| Formula | Space group | Case | Functional | Cell spin magnetic moment [μB] | Maximum atom-resolved spin moment [μB] |
|---|---|---|---|---|---|
| 6R-TaSe2 | R3m | Gd substituting for Ta (site 2 of 2), 1 in 8 | HSE06+D3(BJ) | 7.84 | 7.078 |
| NaScAg2Cl6 | R3 | Hg substituting for Ag (site 2 of 2), 1 in 8 | DFT (PBEsol) | 1 | 0.364 |